Q: What does r2SCAN+rVV10 give for MgCdZn$_3$Se$_5$ (No. 44)?
A: The conduction-band effective mass is 0.14 m_0.

Q: What does TM give for CsCP (No. 160)?
A: The conduction-band effective mass is 1.53 m_0.

Q: What does r²SCAN give for Ba$_3$In$_3$Ge$_2$SbO$_{14}$ (No. 150)?
A: The conduction-band effective mass is 0.37 m_0.

Task: estimate the GGA-PBEsol result for Zn$_3$Sn$_2$SiP$_6$ (No. 5).
Answer: conduction-band effective mass 0.18 m_0

Task: estimate the WC result for MgYNS (No. 123).
Answer: conduction-band effective mass 0.32 m_0

Q: What does LDA give for AgCuMgSiSe$_4$ (No. 82)?
A: The conduction-band effective mass is 0.09 m_0.

Task: estimate the GGA-PBEsol result for Be$_3$CdS$_2$Se$_2$ (No. 160).
Answer: conduction-band effective mass 0.38 m_0

Q: What does r2SCAN+rVV10 give for MgAg$_2$SnSe$_4$ (No. 121)?
A: The conduction-band effective mass is 0.10 m_0.

Q: What does GGA-PBEsol give for BaZn$_2$MgSi$_2$O$_8$ (No. 147)?
A: The conduction-band effective mass is 0.38 m_0.

Q: What does r²SCAN give for Cu2CdGeS2Te2 (Fmm2) (remark: doubtful: the gap is so narrow that the bands may be inverted)?
A: The conduction-band effective mass is 0.08 m_0.

Q: What does AK13 give for CaCdZnTe2Se (C2)?
A: The conduction-band effective mass is 0.33 m_0.

Task: estimate the GGA-PBEsol result for SrAl$_2$S$_4$ (No. 97).
Answer: conduction-band effective mass 0.45 m_0